Computed values

Q: What does r2SCAN ΔSCF on r2SCAN+rVV10 geometries give for a C atom (in C6H16HfN2; bonded to 3 H and N; C-N 1.47 Å) of reacted Hf(NEtMe)4 (split into C6H16HfN2 (on O and Si) and 2 × C3H8N (on Si)) on dried non-crystalline SiO2 with strained, surface-exposed Si and free OH at an areal density of 1.4 nm⁻² (coverage 0.69 × 10¹⁴ cm⁻²) (remark: its lab check passed, but had no case like this; one small patch, and a learned potential made the glass; the surface is metastable, as it has a lower form; other products may be lower)?
A: The core-level C 1s binding energy (from the vacuum level of the adsorbate-free surface, calibrated to one measured line) is 290.62 eV.